Computed values

[HSE06] oxygen vacancy in 2:1:1 amorphous In-Ga-Zn oxide (In:Ga:Zn cation ratio), mean of 4 O sites, each with 1 In + 2 Ga nearest neighbours, E_F = CBM, against ½O₂ (remark: a learned potential made the glass; not checked against measurements; some of its traps are shallow in r2SCAN, and may ionise in a larger cell): formation energy (charge 0) = 3.58 eV
[HSE06] one added water molecule (whole or as two hydroxyls) in amorphous In-Ga-Zn oxide (In:Ga:Zn = 1:1:2), mean over sites beside voids, Fermi level at the conduction band minimum, against water vapour (remark: a learned potential made the glass; not checked against measurements, and a related check on crystals missed; without dispersion): formation energy (charge 0, as two hydroxyls) = -1.02 eV, formation energy (charge 0, as a whole molecule) = -0.45 eV
[rev-vdW-DF2] CH₂NH₂ adsorbed on the W(110) surface (remark: this method missed its lab check): formation energy (against CH4(g), NH3(g) and H2(g)) = -0.24 eV
[optB88-vdW//rev-vdW-DF2] Mo(C₂H₅)Cl₃ adsorbed on the Mo(110) surface (remark: the same calculation in rev-vdW-DF2 missed its lab check; a bond is so stretched that an adsorbate may be little more than its pieces): formation energy (against Mo(s), CH4(g), HCl(g) and H2(g)) = -3.83 eV
[r2SCAN] single O₂ molecule in an interstitial position in amorphous InGaZnO₄ cooled from the melt at 3 K/ps, cavity-adjacent position occupied in the 0 charge state by spin-triplet O₂, both O atoms uncoordinated by metal, ε_F at the CBM, chemical potential taken from O₂ gas (remark: a learned potential made the glass; not checked against measurements, and a related check on crystals missed; without dispersion; one site in one model): formation energy (charge 0) = 0.85 eV, formation energy (charge -1) = 0.36 eV, formation energy (charge -2) = 0.20 eV
[optB88-vdW//rev-vdW-DF2] CH3NCH adsorbed on Al-terminated Al3Ti(110) (remark: the same calculation in rev-vdW-DF2 missed its lab check): formation energy (against CH4(g), NH3(g) and H2(g)) = 1.95 eV
[optB88-vdW//rev-vdW-DF2] cyclo[CCH₂CH₂CHCHCH₂CH₂CH] surface species on rhodium (211) (remark: the same calculation in rev-vdW-DF2 missed its lab check): formation energy (against CH4(g) and H2(g)) = 5.90 eV
[r²SCAN+rVV10//rev-vdW-DF2] Ni(cyclo[CCHCHCHCH])(CH2CHCH2) adsorbed on Ni(111) (remark: the same calculation in rev-vdW-DF2 missed its lab check): formation energy (against Ni(s), CH4(g) and H2(g)) = 8.48 eV
[HSE06] O vacancy near the interface of SiO₂ on polar 4H-SiC surfaces, 2.6 Å into the amorphous SiO2 from interface 1, the Si face, (0001), of 4H-SiC against SiO2, at a site bonded to 2 Si, Fermi level at the VBM of 4H-SiC, against O2 molecules (remark: one site in one model; not checked against measurements): formation energy (charge 0) = 5.37 eV
[HISS] interstitial O in amorphous In-Zn-O with an In/Zn atomic ratio of 1/1, at a site where it rests at charge 0 as a peroxide ion, with O bonded to Zn at 2.04 Å, In at 2.21 Å, Zn at 2.27 Å, and O bonded to Zn at 2.07 Å, In at 2.17 Å, Zn at 2.28 Å, Fermi level at the conduction band minimum, against ½O2 (remark: a learned potential made the glass; not checked against measurements, and a related check on crystals missed; a single hole may be bound too weakly; one site in one model): formation energy (charge -1) = -0.12 eV
[HISS] N_O in amorphous In-Ga-Zn-O (In:Ga:Zn = 2:3:1), n-type limit (E_F at the CBM), chemical potentials set by ½N₂ and ½O₂, original first shell of the O site: Ga at 1.98 Å, In at 2.14, 2.20 and 2.28 Å (remark: a learned potential made the glass; not checked against measurements, and a related check on crystals missed; a single hole may be bound too weakly; one site in one model): formation energy (charge 0) = 5.21 eV
[DD-PBE0] F_O in amorphous In-Ga-Zn-O (In:Ga:Zn = 1:3:6), E_F = E_C, relative to ½F₂ and ½O₂, O site with neighbors Zn (1.92 Å), Zn (1.97 Å), Ga (2.03 Å) and In (2.23 Å) in the pristine host (remark: a learned potential made the glass; not checked against measurements; one site in one model; the ion has left its site, so it's more like an interstitial near a neutral vacancy): formation energy (charge -1) = -0.13 eV
[r²SCAN+rVV10//rev-vdW-DF2] atomic Al adsorbed on Al-terminated γ-TiAl(110) (remark: the same calculation in rev-vdW-DF2 missed its lab check; the slab's lower magnetic state isn't used): formation energy (against Al(s)) = 0.30 eV
[r²SCAN+rVV10//rev-vdW-DF2] CCHCHCHCHC on O-precovered Ir(111) (5.8 O/nm²), 1.03 nm² surface supercell (remark: the same calculation in rev-vdW-DF2 missed its lab check on clean surfaces): formation energy (against CH4(g) and H2(g)) = 7.15 eV, change in adsorption energy from the clean surface (positive if weaker) = 1.39 eV
[r2SCAN] interstitial O in amorphous In-Zn oxide (In:Zn = 1:2), at a site where it rests at charge 0 as a peroxide ion, with O bonded to Zn at 1.95 Å, Zn at 2.30 Å, In at 2.31 Å, and O bonded to Zn at 1.93 Å, Zn at 2.11 Å, Zn at 2.41 Å, Fermi level at the conduction band minimum, against ½O2 (remark: a learned potential made the glass; not checked against measurements, and a related check on crystals missed; one site in one model): formation energy (charge 0) = 0.31 eV, formation energy (charge -2) = -0.49 eV
[DD-PBE0] interstitial F in amorphous In-Ga-O with an In/Ga atomic ratio of 1/5, fluoride site at q = -1, F–Ga bond lengths 1.86 and 2.16 Å, Fermi level at the CBM, referenced to ½F₂ (remark: a learned potential made the glass; not checked against measurements; one site in one model): formation energy (charge -1) = -3.72 eV
[r²SCAN+rVV10//rev-vdW-DF2] cyclo[CCHCHCHCH] adsorbed on Mo/Si-terminated tetragonal MoSi2(110) (remark: the same calculation in rev-vdW-DF2 missed its lab check): formation energy (against CH4(g) and H2(g)) = 5.79 eV
[rev-vdW-DF2] SiN(C(CH₃)(NCH(CH₃)₂))(CH(CH₃)₂) on the silicon-terminated face of (111)-oriented CoSi₂ (remark: this method missed its lab check): formation energy (against CH4(g), NH3(g), SiH4(g) and H2(g)) = 4.46 eV
[HSE06] a Si vacancy near the interface of pseudomorphic Si0.75Ge0.25 on Si(001), 3.4 Å into the Si from interface 1, at a site bonded to 4 Si, Fermi level at the VBM of Si0.75Ge0.25, against Si (remark: one site in one model; a nearby site is lower; a lower state of another sort isn't counted; not checked against measurements): formation energy (charge 0) = 4.24 eV
[r2SCAN] one Cl atom replacing one O atom in a-Ga₂O₃, O site originally coordinated by three Ga at 1.79, 1.86 and 1.98 Å, Fermi level at the CBM, relative to ½Cl₂ and ½O₂ (remark: a learned potential made the glass; not checked against measurements; one site in one model; the ion has left its site, so it's more like an interstitial near a neutral vacancy; includes a lasting rearrangement of the glass): formation energy (charge -1) = 3.15 eV
[optB88-vdW//rev-vdW-DF2] Al(C2H5)(MeCp) adsorbed on Al/Sc-terminated Al3Sc(111) (remark: the same calculation in rev-vdW-DF2 missed its lab check): formation energy (against Al(s), CH4(g) and H2(g)) = 6.24 eV
[RPBE//rev-vdW-DF2] CHCHC on the Al-terminated (110) surface of Al₃Ta (remark: the same calculation in rev-vdW-DF2 missed its lab check): formation energy (against CH4(g) and H2(g)) = 4.64 eV
[optB88-vdW//rev-vdW-DF2] NHN adsorbed on the Cu(111) surface (remark: the same calculation in rev-vdW-DF2 missed its lab check): formation energy (against NH3(g) and H2(g)) = 2.78 eV
[r²SCAN+rVV10//rev-vdW-DF2] CH2NH2 adsorbed on N/Ti-terminated TiN(100) (remark: the same calculation in rev-vdW-DF2 missed its lab check): formation energy (against CH4(g), NH3(g) and H2(g)) = 0.81 eV
[optB88-vdW//rev-vdW-DF2] Zn(Me-amd) adsorbed on Ru(0001), Me-amd: N,N'-dimethylacetamidinate (remark: the same calculation in rev-vdW-DF2 missed its lab check; some starts fell apart, so it may be short-lived): formation energy (against Zn(s), CH4(g), NH3(g) and H2(g)) = 2.31 eV
[HISS] (N₂)_i in a-InGaO (In:Ga = 3:1), next to a void, where at charge 0 it settles as molecular N₂, both N atoms lacking metal bonds, Fermi level at the bottom of the conduction band, N₂ gas as the reference state (remark: a learned potential made the glass; not checked against measurements; without dispersion; one site in one model): formation energy (charge 0) = 1.79 eV
[r²SCAN+rVV10//rev-vdW-DF2] ring fragment cyclo[CCCHCHCH] adsorbed on the Al-terminated RuAl(100) facet (remark: the same calculation in rev-vdW-DF2 missed its lab check): formation energy (against CH4(g) and H2(g)) = 6.35 eV
[optB88-vdW//rev-vdW-DF2] cyclopentadienyl complex [AlCp(N(CH₃)₂)2] on the (Al,Ir)-terminated IrAl(110) facet (remark: the same calculation in rev-vdW-DF2 missed its lab check): formation energy (against Al(N(CH3)2)2Cp(g)) = -3.38 eV, formation energy (against Al(s), CH4(g), NH3(g) and H2(g)) = 5.54 eV
[r²SCAN+rVV10//rev-vdW-DF2] Co(cyclo[CCHCHCHCH]) on the Co(0001) surface (remark: the same calculation in rev-vdW-DF2 missed its lab check): formation energy (against Co(s), CH4(g) and H2(g)) = 6.61 eV
[HSE06] O-site F in amorphous In-Ga mixed oxide ([In]:[Ga] = 1:1), mean of 5 sites, defect anion surrounded by 1 In and 1 Ga, Fermi energy at the conduction band edge, with respect to 1/2 F₂ and 1/2 O₂ (remark: a learned potential made the glass; not checked against measurements; some sites trap no further electrons): formation energy (charge +1) = -0.90 eV
[rev-vdW-DF2] CH2NH2 adsorbed on Si-terminated ZrSi2(021) (axes c < a < b) (remark: this method missed its lab check): formation energy (against CH4(g), NH3(g) and H2(g)) = -0.15 eV
[HISS] (N₂)_i in a-InGaO (In:Ga = 1:2), relative to N₂ gas with E_F at the conduction band minimum, for a void-adjacent site whose q = 0 configuration is N₂ bound end-on to In at 2.56 Å, distal N not metal-bound (remark: a learned potential made the glass; not checked against measurements; without dispersion; one site in one model): formation energy (charge 0) = 1.11 eV